At the GGA-PBEsol level, the point defect V_Nb (q = 0) (site 4 of 5) in FeWNb₁₄ (#123) (simulation box of 32 atoms) (remark: doubtful) shows a total magnetization of the cell of 0.240 Bohr magnetons.

At the HSE level, a 2D slab of Sn₂CdPbS₄ (#6) (layer number N = 1) (remark: doubtful: it includes the strain energy of another functional's geometry) shows a heat of formation of -0.42 eV per atom.

According to PET-MAD-S 1.6 (machine-learned potential), the point defect Al_N (q = 0) in Al₃Y₉N₂ (#164) (28-atom host supercell, chemical potentials taken from the elemental phases) has an E_form of 7.66 eV.

At the r²SCAN level, MoNa₂F₆ (#162) shows a V/N of 13.3 Å3/atom.